DFT results

We ran r²SCAN on the Al₂BeSiN₄ (010) surface in Pc, no. 7 and found that its surface energy per unit area is 1.87 J m-2.